We ran the bands' velocities (r2SCAN, with PBEsol's spin-orbit correction) on HfIrSi (space group Pnma) and found that its ħω_p (r2SCAN, incl. any SOC correction) is 2.64 eV.
We ran the bands' velocities (r2SCAN, with PBEsol's spin-orbit correction) on AuSb3 (space group R-3m) and found that its ħω_p (r2SCAN, incl. any SOC correction) is 8.40 eV.